DFT results

r2SCAN with spin–orbit coupling run on I8K3Na3V in R-3m finished: magnetic anisotropy constant K = 0.0049 MJ/m³, anisotropy energy E_ani = 0.018 meV per magnetic atom
r2SCAN with spin–orbit coupling run on B2FeW2 in P4/mbm finished: magnetic anisotropy constant K = 1.47 MJ/m³, anisotropy energy E_ani = 0.48 meV per magnetic atom
r2SCAN with spin–orbit coupling run on YCo3B2 in P6/mmm finished: magnetic anisotropy constant K = 0.14 MJ/m³, anisotropy energy E_ani = 0.019 meV per magnetic atom
r2SCAN with spin–orbit coupling run on YMg6Ti in P4/mmm finished: magnetic anisotropy constant K = 0.0018 MJ/m³, anisotropy energy E_ani = 0.0021 meV per magnetic atom